Simulation summary

formula, symmetry, case, functional, remark, result
tetragonal HfMg3Pd4, P4/mmm, "neutral V_Hf, 32-atom cell", BEEF-vdW, -, "near-Fermi-level density of states (DOS, window half-width ≈ 0.4 eV) 0.469 states/eV per atom"
orthorhombic ScTi3, Cmcm, "(001) surface, 9.3 Å film", r2SCAN, -, calculated VBM–CBM gap 0.0 eV
trigonal BrCl2Cs3, P-3m1, -, LDA, doubtful: it includes the strain energy of another functional's geometry, formation energy from the elements -2.1 eV atom⁻¹
SrPbTa2O7, C2, -, HSE06, -, mean atomic volume 18 Å³/atom